Computed values

monoclinic Al₄LuS₈Sc (C2/m) was studied in PET-MAD-S 1.6 (machine-learned potential), where its ΔHf equals -1.44 eV atom⁻¹.

cubic IrPt (Pm-3m) was studied in HSE06, where its ΔHf equals 0.42 eV atom⁻¹.